Calculated properties

DFT (PBEsol) run on In4AlGaAs4Sb2 (space group P3m1), -0.8% uniaxial strain along [1-100] finished: lattice parameter along the a axis = 4.302 Å, cell length c = 21.14 Å, ρ_calc = 5.356 g cm⁻³, average nearest-neighbor distance = 2.576 Å, distance from indium to the closest atom in its first coordination shell = 2.633 Å, maximum first-shell bond length around indium = 2.825 Å